Compound & Symmetry & Case & Functional & Voronoi atomic spin population ρ [electrons] \\
\hline
diamond cubic Si & Fd-3m & vacancy of Si next to interstitial F, charge 0, spin 1/2, about Cs symmetry, nucleus: Si with 4 Si at 2.36 Å, 5.85 Å from the atom with the most spin, mean of 2 alike & r2SCAN on HSE06 geometries & 0.018 \\
monoclinic HfO$_2$ & - & F–H defect pair (F$_\text{i}$–H$_\text{i}$), charge +1, spin 1/2, about C1 symmetry, nucleus: F with 2 O at 2.12 to 2.29 Å and 3 Hf at 2.22 to 2.48 Å, part of the defect, 2.12 Å from the atom with the most spin & r2SCAN on HSE06 geometries & 0.083 \\